* In2V2O7 [Pnma]: r2SCAN+U+rVV10 volume per atom 10.8 Å3/atom
* monoclinic FeSi$_{2}$Y$_{2}$ [C2/m]: r2SCAN, with independent particles imaginary refractive index k of the film at 193 nm 2.14, index of refraction of the film at 193 nm 1.79, film thickness required to reach an optical density of 3 at 193 nm 50 nm